* NiSi in Pnma, Si on Ni's site: PBEsol + dilute-defect thermodynamics (remark: not checked against measurements) effective (Arrhenius) formation energy at 300 °C (stoichiometric crystal) 2.40 eV, effective (Arrhenius) formation energy at 300 °C (0.2 at.% excess Ni) 4.13 eV, effective (Arrhenius) formation energy at 300 °C (0.2 at.% excess Si) -0.04 eV
* Pd2Al3 in P-3m1, Al vacancy, site of multiplicity 1 and symmetry -3m.: r2SCAN + dilute-defect thermodynamics (remark: this method missed its lab check on diffusion in compounds) effective (Arrhenius) formation energy at 300 °C (stoichiometric crystal) 1.98 eV, effective (Arrhenius) formation energy at 300 °C (0.2 at.% excess Al) 2.21 eV, effective (Arrhenius) formation energy at 300 °C (0.2 at.% excess Pd) 1.58 eV
* cubic zirconium trialuminide in No. 221, Al_i center, non-split, open-site interstitial, lowest E_f of those found: r2SCAN + dilute-defect thermodynamics (remark: not checked against measurements) effective (Arrhenius) formation energy at 300 °C (stoichiometric crystal) 3.43 eV, effective (Arrhenius) formation energy at 300 °C (0.2 at.% excess Al) 3.20 eV, effective (Arrhenius) formation energy at 300 °C (0.2 at.% excess Zr) 3.69 eV
* orthorhombic yttrium monosilicide in No. 63, Y_i center, non-split, open-site interstitial, lowest E_f of those found: RPBE + dilute-defect thermodynamics (remark: not checked against measurements) effective (Arrhenius) formation energy at 300 °C (stoichiometric crystal) 6.42 eV, effective (Arrhenius) formation energy at 300 °C (0.2 at.% excess Si) 7.68 eV, effective (Arrhenius) formation energy at 300 °C (0.2 at.% excess Y) 4.50 eV
* orthorhombic dinickel silicide in No. 62, Si_Ni center, crystallographic site, multiplicity 4, oriented site-symmetry symbol .m., lowest-energy form of this kind found: RPBE + dilute-defect thermodynamics (remark: not checked against measurements) effective (Arrhenius) formation energy at 300 °C (stoichiometric crystal) 2.24 eV, effective (Arrhenius) formation energy at 300 °C (0.2 at.% excess Ni) 3.05 eV, effective (Arrhenius) formation energy at 300 °C (0.2 at.% excess Si) -0.15 eV
* tetragonal pentamolybdenum trisilicide in No. 140, Si_Mo center, Wyckoff multiplicity 4, site symmetry -42m: r2SCAN + dilute-defect thermodynamics (remark: not checked against measurements) effective (Arrhenius) formation energy at 300 °C (stoichiometric crystal) 1.70 eV, effective (Arrhenius) formation energy at 300 °C (0.2 at.% excess Mo) 2.83 eV, effective (Arrhenius) formation energy at 300 °C (0.2 at.% excess Si) 0.00 eV
* CoSi2 in Fm-3m, interstitial Si, in an open site, not as a dumbbell, lowest such form found: PBEsol + dilute-defect thermodynamics (remark: not checked against measurements) effective (Arrhenius) formation energy at 300 °C (stoichiometric crystal) 2.18 eV, effective (Arrhenius) formation energy at 300 °C (0.2 at.% excess Co) 2.47 eV, effective (Arrhenius) formation energy at 300 °C (0.2 at.% excess Si) 2.00 eV
* cubic rhodium silicide in No. 198, Rh_Si center: PBEsol + dilute-defect thermodynamics (remark: not checked against measurements) effective (Arrhenius) formation energy at 300 °C (stoichiometric crystal) 1.98 eV, effective (Arrhenius) formation energy at 300 °C (0.2 at.% excess Rh) 0.00 eV, effective (Arrhenius) formation energy at 300 °C (0.2 at.% excess Si) 4.61 eV
* orthorhombic Al6Re in No. 63, Re_Al center, 8-fold Wyckoff position with ..m symmetry: r2SCAN + dilute-defect thermodynamics (remark: not checked against measurements) effective (Arrhenius) formation energy at 300 °C (stoichiometric crystal) 3.08 eV, effective (Arrhenius) formation energy at 300 °C (0.2 at.% excess Al) 4.33 eV, effective (Arrhenius) formation energy at 300 °C (0.2 at.% excess Re) 1.14 eV
* TiSi2 in Cmcm, Si on Ti's site: r2SCAN + dilute-defect thermodynamics (remark: not checked against measurements) effective (Arrhenius) formation energy at 300 °C (stoichiometric crystal) 2.71 eV, effective (Arrhenius) formation energy at 300 °C (0.2 at.% excess Si) 1.36 eV, effective (Arrhenius) formation energy at 300 °C (0.2 at.% excess Ti) 5.22 eV
* cubic cobalt monosilicide in No. 198, Si_Co antisite paired with an Co interstitial, lowest-energy configuration found: PBEsol + dilute-defect thermodynamics (remark: not checked against measurements) effective (Arrhenius) formation energy at 300 °C (stoichiometric crystal) 6.41 eV, effective (Arrhenius) formation energy at 300 °C (0.2 at.% excess Co) 7.09 eV, effective (Arrhenius) formation energy at 300 °C (0.2 at.% excess Si) 5.06 eV
* tetragonal dihafnium silicide in No. 140, Hf_Si center: RPBE + dilute-defect thermodynamics (remark: not checked against measurements) effective (Arrhenius) formation energy at 300 °C (stoichiometric crystal) 3.61 eV, effective (Arrhenius) formation energy at 300 °C (0.2 at.% excess Hf) -0.01 eV, effective (Arrhenius) formation energy at 300 °C (0.2 at.% excess Si) 6.06 eV
* rhombohedral Al5Mo in No. 167, Mo_Al center, Wyckoff multiplicity 18, site symmetry .2: RPBE + dilute-defect thermodynamics (remark: not checked against measurements) effective (Arrhenius) formation energy at 300 °C (stoichiometric crystal) 2.19 eV, effective (Arrhenius) formation energy at 300 °C (0.2 at.% excess Al) 2.97 eV, effective (Arrhenius) formation energy at 300 °C (0.2 at.% excess Mo) -0.01 eV
* tetragonal Ru2Al3 in No. 139, Al_i center, two Al atoms sharing one Al site, pair axis roughly ∥ ⟨010⟩: r2SCAN + dilute-defect thermodynamics (remark: not checked against measurements; uses lower magnetic states in which it wasn't relaxed) effective (Arrhenius) formation energy at 300 °C (stoichiometric crystal) 5.29 eV, effective (Arrhenius) formation energy at 300 °C (0.2 at.% excess Al) 4.55 eV, effective (Arrhenius) formation energy at 300 °C (0.2 at.% excess Ru) 6.03 eV
* cubic trinickel silicide in No. 221, Ni_Si center: r2SCAN + dilute-defect thermodynamics (remark: not checked against measurements; uses lower magnetic states in which it wasn't relaxed) effective (Arrhenius) formation energy at 300 °C (stoichiometric crystal) 0.99 eV, effective (Arrhenius) formation energy at 300 °C (0.2 at.% excess Ni) 0.00 eV, effective (Arrhenius) formation energy at 300 °C (0.2 at.% excess Si) 1.99 eV
* cubic nickel monoaluminide in No. 221, Al_Ni center: r2SCAN + dilute-defect thermodynamics (remark: not checked against measurements) effective (Arrhenius) formation energy at 300 °C (stoichiometric crystal) 2.18 eV, effective (Arrhenius) formation energy at 300 °C (0.2 at.% excess Al) 0.81 eV, effective (Arrhenius) formation energy at 300 °C (0.2 at.% excess Ni) 2.86 eV
* trigonal Pt2Al3 in No. 164, V_Al center, 2-fold Wyckoff position with site symmetry 3m.: r2SCAN + dilute-defect thermodynamics (remark: this method missed its lab check on diffusion in compounds) effective (Arrhenius) formation energy at 300 °C (stoichiometric crystal) 2.16 eV, effective (Arrhenius) formation energy at 300 °C (0.2 at.% excess Al) 2.90 eV, effective (Arrhenius) formation energy at 300 °C (0.2 at.% excess Pt) 1.17 eV
* Ni2Al3 in P-3m1, interstitial Al, in an open site, not as a dumbbell, lowest such form found: RPBE + dilute-defect thermodynamics (remark: not checked against measurements) effective (Arrhenius) formation energy at 300 °C (stoichiometric crystal) 0.59 eV, effective (Arrhenius) formation energy at 300 °C (0.2 at.% excess Al) 0.39 eV, effective (Arrhenius) formation energy at 300 °C (0.2 at.% excess Ni) 0.94 eV
* tetragonal Al3Hf in No. 139, V_Hf center, D0_22 structure: PBEsol + dilute-defect thermodynamics (remark: the same calculation in r2SCAN missed its lab check on diffusion in compounds) effective (Arrhenius) formation energy at 300 °C (stoichiometric crystal) 1.96 eV, effective (Arrhenius) formation energy at 300 °C (0.2 at.% excess Al) 0.51 eV, effective (Arrhenius) formation energy at 300 °C (0.2 at.% excess Hf) 2.76 eV
* orthorhombic Al3Ni in No. 62, V_Al center, multiplicity 8, site-symmetry group 1: r2SCAN + dilute-defect thermodynamics (remark: this method missed its lab check on diffusion in compounds) effective (Arrhenius) formation energy at 300 °C (stoichiometric crystal) 1.61 eV, effective (Arrhenius) formation energy at 300 °C (0.2 at.% excess Al) 1.99 eV, effective (Arrhenius) formation energy at 300 °C (0.2 at.% excess Ni) 1.33 eV
* ScSi in Cmcm, Si on Sc's site: r2SCAN + dilute-defect thermodynamics (remark: not checked against measurements) effective (Arrhenius) formation energy at 300 °C (stoichiometric crystal) 2.98 eV, effective (Arrhenius) formation energy at 300 °C (0.2 at.% excess Sc) 7.22 eV, effective (Arrhenius) formation energy at 300 °C (0.2 at.% excess Si) 0.00 eV
* Mo3Si in Pm-3n, Mo vacancy: PBEsol + dilute-defect thermodynamics (remark: the same calculation in r2SCAN missed its lab check on diffusion in compounds) effective (Arrhenius) formation energy at 300 °C (stoichiometric crystal) 2.13 eV, effective (Arrhenius) formation energy at 300 °C (0.2 at.% excess Mo) 2.58 eV, effective (Arrhenius) formation energy at 300 °C (0.2 at.% excess Si) 1.67 eV
* hexagonal pentatitanium trisilicide in No. 193, Si_Ti center, multiplicity 4, site-symmetry group 3.2: r2SCAN + dilute-defect thermodynamics (remark: not checked against measurements; uses lower magnetic states in which it wasn't relaxed) effective (Arrhenius) formation energy at 300 °C (stoichiometric crystal) 3.57 eV, effective (Arrhenius) formation energy at 300 °C (0.2 at.% excess Si) 1.00 eV, effective (Arrhenius) formation energy at 300 °C (0.2 at.% excess Ti) 5.17 eV
* orthorhombic ZrAl in No. 63, Al_Zr center: PBEsol + dilute-defect thermodynamics (remark: not checked against measurements) effective (Arrhenius) formation energy at 300 °C (stoichiometric crystal) 1.16 eV, effective (Arrhenius) formation energy at 300 °C (0.2 at.% excess Al) 0.00 eV, effective (Arrhenius) formation energy at 300 °C (0.2 at.% excess Zr) 2.31 eV